Calculated properties

formula & space group & system & theory & remark & result & experimental value \\
\hline
In2Si2O7 & C2/m & Nb substituting for Si, 12.5% Nb & DFT-r2SCAN & - & cell length a 6.665 Å; b lattice parameter 8.736 Å; lattice parameter c 4.798 Å; average distance from the impurity site to the 4 nearest atoms 1.856 Å; relative change in volume per atom 3.466 % & - \\
hexagonal SrAgSi & #194 & barium-on-strontium substitution, 1 out of 8 & DFT-r2SCAN & - & substitutional energy 0.15 eV & - \\
Hf2Zr2CN3 & R-3m & - & revTPSS & - & density of electronic states g(E) within roughly 0.4 eV on either side of the Fermi level 0.287 states/eV per atom & - \\
HfSeTe & - & neutral hafnium-site vacancy (next to 3 Se and 3 Te) in a sheet, 27-site supercell & DFT-r2SCAN & doubtful & vacuum work function 5.62 eV & - \\
Pt3In & I4/mmm & - & DFT-r2SCAN & - & cell length a 4.083 Å; lattice parameter c 7.827 Å; mass per unit volume 17.82 g/cc; average nearest-neighbor distance 2.828 Å; min. internuclear distance 2.828 Å & Pt3In (yixunite, Pm-3m): density = 18.33 g/cm³ (given as specific gravity) \\
cubic Ti$_{3}$Zn$_{2}$O & #213 & (001) surface plane, t$_{film}$ = 10.1 Å & PET-MAD-S 1.6 (machine-learned potential) & - & surface energy σ 2.20 J/m² & - \\
orthorhombic Fr$_{2}$PdSe$_{2}$ & #71 & arsenic-on-selenium substitution, 1 out of 14 & DFT-r2SCAN & - & net spin magnetisation per cell 1 μB; maximum local spin moment 0.316 μB & - \\
tetragonal TiTaAl$_{4}$ & #119 & gallium-on-aluminum substitution (next to 8 Al and 4 Ti), 1 out of 16 & r2SCAN+SOC & - & density of electronic states g(E) within roughly 0.4 eV on either side of the Fermi level 0.452 states/eV per atom & - \\
orthorhombic Fe$_{4}$GaAl$_{3}$ & #47 & ruthenium-on-iron substitution (next to 8 Al), 1 out of 16 & SOGGA & - & density of electronic states g(E) within roughly 0.4 eV on either side of the Fermi level 1.060 states/eV per atom; spin polarization around the Fermi energy -58.85 %; net spin magnetisation per cell 11.14 μB; maximum local spin moment 1.098 μB & - \\
Y2Ni6AlTl3 & C2/m & - & TM & - & density of electronic states g(E) within roughly 0.4 eV on either side of the Fermi level 0.871 states/eV per atom & - \\
rhombohedral Co$_{2}$PtNiAl$_{4}$ & #166 & neutral cobalt antisite on the nickel site, 32-site supercell & r2SCAN+rVV10 & - & density of electronic states g(E) within roughly 0.4 eV on either side of the Fermi level 0.247 states/eV per atom; spin polarization around the Fermi energy 32.37 %; net spin magnetisation per cell 9.412 μB; maximum local spin moment 1.199 μB & - \\
Pd3Te2 & - & (010) film, about 11 Å thick, with S for the outermost Te & DFT-HSE06 & - & theoretical E$_{g}$ 0.00 eV & - \\
tetragonal SrRuRhP$_{2}$ & #119 & (100) surface plane, t$_{film}$ = 3.9 Å & r2SCAN+SOC & doubtful: it includes the strain energy of another functional's geometry & surface energy σ 1.40 J/m² & - \\
cubic Er$_{2}$Sn$_{2}$O$_{7}$ & #227 & nitrogen-on-oxygen substitution (next to 4 Er), 1 out of 28 & DFT-r2SCAN & - & net spin magnetisation per cell 25 μB; maximum local spin moment 2.951 μB & - \\
monoclinic Sc$_{3}$Zr$_{2}$Co$_{2}$ & #12 & (001) surface plane, t$_{film}$ = 14.9 Å & DFT-r2SCAN & - & density of electronic states g(E) within roughly 0.2 eV on either side of the Fermi level 1.244 states/eV per atom & - \\
rhombohedral RuCo$_{3}$Cu & #160 & (11$\bar{2}$0) surface plane, t$_{film}$ = 7.6 Å & DFT-r2SCAN & doubtful: it includes the strain energy of another functional's geometry & surface energy σ 2.30 J/m² & - \\